compound, space group, case, theory, strain perpendicular to the (001) plane [%]
TaW4GeSi9, I4mm, -1% biaxial strain in the (001) plane, GGA-PBE, 0.410
BiIn₂SbTe₆, R3m, (001) in-plane biaxial strain of +2%, PBE+D3(BJ), -2.793
tetragonal ZrOS, P4/nmm, +1.5% biaxial strain in the (001) plane, GGA-PBE, -1.143
W₂TiGeSi₅, I4mm, (001) in-plane biaxial strain of +1%, GGA-PBEsol, -0.440
CuAu-ordered Ga₂AsP, -, (001) in-plane biaxial strain of +2%, GGA-PBE, -1.685
HfZr₃C₄, P4/mmm, (001) in-plane biaxial strain of -0.5%, GGA-PBEsol, 0.213
MnFe, P4/nmm, (001) in-plane biaxial strain of -1.5%, GGA-PBEsol, 2.130
In₂PAs, P4̄m2, (001) in-plane biaxial strain of +1%, DFT-LDA, -1.115